DFT results

Task: estimate the LAK on r2SCAN geometries result for an O atom (bonded to 2 In and 2 Ga at 1.97 to 2.46 Å) in amorphous 1:2:1 indium-gallium-zinc oxide (quenched, defect-free, sample ID 7) (remark: such values missed their lab check; a learned potential made the glass).
Answer: electric quadrupole coupling constant C_Q of the O-17 nucleus -1.87 MHz

Task: estimate the LAK on r2SCAN geometries result for an O atom (bonded to 1 In, 1 Ga and 1 Zn; 2.85 Å from the defect) at an O vacancy holding two H (charge 0; as two H on metals; the missing O was bonded to 1 Ga and 2 Zn; nearest metals Ga at 1.9 Å, Zn at 1.9 Å, Zn at 2.1 Å, Zn at 3.1 Å and Ga at 3.3 Å) in amorphous 1:1:2 indium-gallium-zinc oxide (remark: such values missed their lab check; a learned potential made the glass).
Answer: electric quadrupole coupling constant C_Q of the O-17 nucleus 5.18 MHz